Computed values

[r²SCAN] NbAl3 (space group I4/mmm, tetragonal), D0₂₂, uniaxial tension along [001], other stresses relaxed: true tensile stress at 15% strain = 28.5 GPa
[GGA-PBEsol] (101)-oriented alpha-cristobalite SiO2 with 4.9 Q3 Si-OH surface sites per nm², band of the C-H stretch of CH bonded to two O (one mode per cell) at the reacting site after the step O-HfCl3* + HCOOH → O-HfCl2(O2CH)* + HCl (earlier: HfCl4 binds at O-H and loses Cl as HCl), cell area 1.6 nm² (remark: not checked against measurements; another conformer than in r2SCAN+rVV10; the product may have lower forms): infrared intensity per cell for polarization perpendicular to the surface = 2.9 km/mol